Computed values

Mo₂Ru₃Ni₃ [P6̄m2] by LDA -> theoretical energy band gap 0.00 eV
SrZn₂Au₂Al₂ [R3̄m] by HSE06 -> theoretical energy band gap 0.00 eV
Ag₂ZnSiS₄ [I4̄], -3% isotropic strain within the (001) plane by PBEsol -> E(ε) − E(0) 8.473 meV/atom, mean in-plane normal stress in the tension-positive convention -2.240 GPa
Pt2Mg3 [P-3m1] by PET-OMat-S (machine-learned potential) -> volume 18.8 A^3/atom
niobium diphosphide (NbP₂) [C2/m], +1% isotropic strain within the (001) plane by r2SCAN -> longest P bond length in the first coordination shell 2.938 Å, out-of-plane strain ε_⊥ for the (001) orientation -0.711 %
Pb4MgS3Se2 [I4mm], +1.5% shear strain between [100] and [001] by r2SCAN+rVV10 (remark: doubtful: the cells may differ in a second way, such as a distortion that only some of them made, so their differences needn't come from the stated change) -> average electron effective mass 0.38 m₀
Hg₃Zn₃Se₄Te₂ [Cm], -1.6% isotropic strain within the (100) plane by r2SCAN -> E(ε) − E(0) 3.240 meV/atom, mean in-plane normal stress in the tension-positive convention -1.136 GPa
TaZrW2C4 [P2/m] by r2SCAN -> density of states within about 0.2 eV of the Fermi energy 0.320 states/eV per atom, Voigt–Reuss–Hill shear modulus 215.6 GPa, Hill-averaged Young's modulus 531.6 GPa, Poisson's ratio ν_H in the Hill approximation 0.233, longitudinal wave velocity of the polycrystalline aggregate 6.936 km s⁻¹, polycrystalline transverse sound velocity 4.091 km s⁻¹